DFT results

Ga5AlP5Sb (space group P3m1)
functional: GFN1-xTB (tight binding)
elastic constant C44: 25.51 GPa

Zn2STe (space group P3m1)
functional: SevenNet-0 (machine-learned potential)
energy of formation: -0.58 eV/atom

rutile GeO2 (space group P42/mnm), +1.12% shear strain between [110] and [001]
functional: rigid-ion Morse (force field)
lowest optical phonon at the zone centre (negative if imaginary): 217.1 cm⁻¹

WSi3O8 (space group C2), ε_[001] = -2%, uniaxial
functional: DFT (PBEsol)
calculated band gap: 1.23 eV